DFT results

Task: estimate the r²SCAN result for orthorhombic Sn in Cmmm.
Answer: mean magnitude of the group velocity on the Fermi surface 13.49 10⁵ m/s

Task: estimate the LDA result for alpha-NiS in P6_3/mmc (+2.4% biaxial strain in the (11-20) plane) (remark: doubtful).
Answer: mean magnitude of the group velocity on the Fermi surface 3.497 10⁵ m/s

Task: estimate the revPBE result for ZrHfN2 in P-6m2 (remark: doubtful).
Answer: mean magnitude of the group velocity on the Fermi surface 4.769 10⁵ m/s

Task: estimate the PBE result for orthorhombic CdSSeSn in Pmm2 (remark: doubtful).
Answer: mean magnitude of the group velocity on the Fermi surface 6.237 10⁵ m/s

Task: estimate the TPSS result for dhcp Au (+0.75% uniaxial strain along [0001]).
Answer: mean magnitude of the group velocity on the Fermi surface 13.16 10⁵ m/s

Task: estimate the revPBE result for cubic Ru2TaTi in Fm-3m.
Answer: mean magnitude of the group velocity on the Fermi surface 3.338 10⁵ m/s

Q: What does PBEsol give for trigonal AuGaSe2 in P3m1 (remark: doubtful)?
A: The mean magnitude of the group velocity on the Fermi surface is 2.952 10⁵ m/s.

Q: What does PBE give for tetragonal FeNiPt2 in P4/mmm (remark: doubtful)?
A: The mean magnitude of the group velocity on the Fermi surface is 3.219 10⁵ m/s.

Q: What does PBEsol give for cubic In3Pd in Pm-3m (on the lattice of PdCd3)?
A: The mean magnitude of the group velocity on the Fermi surface is 11.35 10⁵ m/s, the isotropic shear modulus μ (Hill approximation) is 8.47 GPa, the E_Hill is 24.94 GPa, the second-order elastic constant C11 is 195.3 GPa, the second-order elastic constant C12 is 129.4 GPa and the second-order elastic constant C44 is 1.71 GPa.

Q: What does PW91 give for trigonal MoN2W in P3m1 (remark: doubtful)?
A: The mean magnitude of the group velocity on the Fermi surface is 3.283 10⁵ m/s.

Task: estimate the PBEsol result for SnCdS2 in P4/mmm (remark: doubtful).
Answer: mean magnitude of the group velocity on the Fermi surface 6.646 10⁵ m/s

Task: estimate the PBEsol result for rhombohedral CoOPdS in R3m (-2% biaxial strain in the (11-20) plane).
Answer: mean magnitude of the group velocity on the Fermi surface 3.066 10⁵ m/s, strain energy per atom 11.78 meV atom⁻¹ and ⟨σ_∥⟩ (tension positive) -7.675 GPa

Task: estimate the PBE result for Mn3Si in Pm-3m (on the lattice of Ni3Si) (remark: doubtful).
Answer: mean magnitude of the group velocity on the Fermi surface 2.128 10⁵ m/s

Q: What does r2SCAN+rVV10 give for moncheite (PtTe2) (at 4.5 GPa) (remark: doubtful)?
A: The mean magnitude of the group velocity on the Fermi surface is 5.990 10⁵ m/s.

Task: estimate the PBE result for monoclinic GeSn in C2/m (+4.5% biaxial strain in the (010) plane, other dimensions held) (remark: doubtful).
Answer: mean magnitude of the group velocity on the Fermi surface 7.787 10⁵ m/s

Q: What does PBEsol give for half-Heusler ErNiSb?
A: The mean magnitude of the group velocity on the Fermi surface is 0.961 10⁵ m/s and the maximum local spin moment is 2.631 μ_B.

Task: estimate the LDA result for CsCl-type AgGd.
Answer: mean magnitude of the group velocity on the Fermi surface 3.517 10⁵ m/s and maximum local spin moment 6.782 μ_B

Q: What does LDA give for CsCl-type MnRh (remark: doubtful)?
A: The mean magnitude of the group velocity on the Fermi surface is 4.023 10⁵ m/s.

Task: estimate the r²SCAN result for trigonal AuBiCuSn in P3m1 (remark: doubtful).
Answer: mean magnitude of the group velocity on the Fermi surface 8.251 10⁵ m/s

Q: What does WC+SOC give for rock-salt LaSb in Fm-3m (-1% biaxial strain in the (001) plane)?
A: The mean magnitude of the group velocity on the Fermi surface is 4.686 10⁵ m/s.

Q: What does optB88-vdW give for NbMo in Pm-3m (remark: doubtful)?
A: The mean magnitude of the group velocity on the Fermi surface is 8.297 10⁵ m/s.

Task: estimate the rSCAN result for AuCu3-type YSn3 in Pm-3m.
Answer: mean magnitude of the group velocity on the Fermi surface 7.553 10⁵ m/s

Q: What does rev-vdW-DF2 give for 1T-Se2Ti (+1% biaxial strain in the (0001) plane)?
A: The mean magnitude of the group velocity on the Fermi surface is 3.515 10⁵ m/s, the strain energy per atom is 1.495 meV atom⁻¹ and the ⟨σ_∥⟩ (tension positive) is 1.328 GPa.

Task: estimate the r²SCAN result for cubic Al2Pb in Fm-3m.
Answer: mean magnitude of the group velocity on the Fermi surface 9.267 10⁵ m/s

Task: estimate the MS2 result for simple cubic Sb.
Answer: mean magnitude of the group velocity on the Fermi surface 15.90 10⁵ m/s

Task: estimate the r²SCAN result for hexagonal Au2BiSn in P-6m2 (remark: doubtful).
Answer: mean magnitude of the group velocity on the Fermi surface 8.552 10⁵ m/s

Task: estimate the r²SCAN result for cubic Ga3Y in Pm-3m (remark: doubtful).
Answer: mean magnitude of the group velocity on the Fermi surface 6.972 10⁵ m/s

Q: What does LDA give for Co2GaSn in P4/mmm (at 9 GPa)?
A: The mean magnitude of the group velocity on the Fermi surface is 4.326 10⁵ m/s and the maximum local spin moment is 0.684 μ_B.

Task: estimate the LDA+SOC result for anti-NiAs-type NNb (remark: doubtful).
Answer: mean magnitude of the group velocity on the Fermi surface 4.778 10⁵ m/s

Q: What does PBEsol give for orthorhombic CuPd3 in Cmmm (remark: doubtful)?
A: The mean magnitude of the group velocity on the Fermi surface is 3.340 10⁵ m/s.

Q: What does PBEsol give for MnPt3 in Pm-3m (on the lattice of MnCo3) (remark: doubtful)?
A: The mean magnitude of the group velocity on the Fermi surface is 4.179 10⁵ m/s.

Q: What does PBE give for face-centered cubic Cd (remark: doubtful)?
A: The mean magnitude of the group velocity on the Fermi surface is 13.56 10⁵ m/s.